First-principles data

one Cd atom on free-standing graphene with a six-atom hole (one ring) whose 6 rim atoms each carry one F by r2SCAN+rVV10 (remark: this method missed its lab check) -> energy relative to the free atom (at the transition state for passing through) 2.49 eV, energy relative to bulk Cd (at the transition state for passing through) 3.82 eV, energy relative to an adatom on the pristine sheet (at the transition state for passing through) 2.66 eV